Calculated properties

low-density a-InGaZnO₄ model with ρ = 4.75 g·cm⁻³, H atom (neighbours Ga at 1.60 Å (which has 3 O), Zn at 2.03 Å (4 O); nearest O at 2.49 and 2.70 Å) at an O vacancy holding one H (charge +1; as H on metal; the missing O was bonded to 2 In, 1 Ga and 1 Zn; nearest metals Zn at 2.1 Å, Ga at 2.2 Å, In at 2.6 Å, In at 2.7 Å and Ga at 3.3 Å)
functional: LAK on r²SCAN geometries
remark: such values missed their lab check, which had only other elements; a learned potential made the glass
²H quadrupolar coupling constant (C_Q): 0.077 MHz
quadrupolar asymmetry: 0.12

amorphous In-Ga-Zn oxide (In:Ga:Zn = 5:1:3), H atom (of a hydroxyl; nearest O at 1.026 and 1.54 Å; its O has Ga at 1.84 Å (which has 4 O), Zn at 2.14 Å (5 O), In at 2.28 Å (4 O)) at interstitial H (charge -1; as a hydroxyl; nearest metals Ga at 2.4 Å, Ga at 2.6 Å, Zn at 2.6 Å, In at 2.7 Å and In at 2.8 Å)
functional: DFT-r2SCAN
remark: such values missed their lab check, which had only other elements; a learned potential made the glass; it may ionize in a larger cell; metals trap two of the electrons, and in HSE06 such forms are almost never as stable as charge +1; includes a lasting rearrangement of the glass
²H quadrupolar coupling constant (C_Q): 0.142 MHz
quadrupolar asymmetry: 0.08